formula; space group; functional; ν of the strongest IR band [cm⁻¹]; intensity of the strongest IR band [km/mol]; combined IR intensity of all vibrational modes [km/mol]; maximum polar LO phonon wavenumber [cm⁻¹]
rhombohedral WSr3O6; R-3, No. 148; r2SCAN; 338; 3321; 9288; 682
rhombohedral PtNiBi2O6; R3, No. 146; r2SCAN+U and HSE06; 529; 1320; 7856; 632
monoclinic FeCo3Se4; Cm, No. 8; r2SCAN+U and HSE06; 224; 230; 949; 274
Li2C2N8·2H2O; P-1; r2SCAN+rVV10 and r2SCAN; 3196; 7556; 12772; 3325
monoclinic Sn3O4; P21/c, No. 14; r2SCAN+rVV10 and r2SCAN; 454; 1920; 6017; 684
monoclinic Fe3OF5; C2/m, No. 12; r2SCAN+U and HSE06; 277; 412; 3062; 703
trigonal ZnMgTe2; P3m1, No. 156; r2SCAN+rVV10 and r2SCAN; 259; 309; 810; 295
Sr8RhSi2O14; C2; r2SCAN and HSE06; 890; 1518; 15694; 973